DFT results

crystal & symmetry & case & functional & remark & isotropic part of the ¹¹⁵In hyperfine interaction [MHz] & ¹¹⁵In anisotropic HF coupling A_aniso (A∥ = A_iso + 2A_aniso) [MHz] \\
\hline
InGaZnO4 & P2/m & Mg on Zn's site next to Zn on Ga's site, Ga and Zn ordered in rows, charge 0, spin 1/2, about C1 symmetry, nucleus: In with 6 O at 2.16 to 2.21 Å, 4.61 Å from the atom with the most spin & HSE & the isotropic part lacks core polarization & -12.4 & 0.45 \\
bixbyite indium sesquioxide & Ia-3 & N-N pair (N_O–N_O), charge +1, spin 1/2, about C2 symmetry, nucleus: In with 5 O at 2.11 to 2.24 Å and 1 N at 2.30 Å, 2.3 Å from the atom with the most spin, mean of 2 alike & r2SCAN on HSE06 geometries & rough, as it's sensitive to the k-mesh; the isotropic part lacks core polarization & -52.3 & 4.23 \\